Q: What does DFT (PBEsol) give for a Cu_In center (11-fold site) in In3Ni2 (space group P-3m1) (1 out of 18) (remark: doubtful: the average over energy may be far from the value at the Fermi level itself, and can even change the other way)?
A: The DOS within ~0.4 eV of E_F is 0.380 states/eV per atom.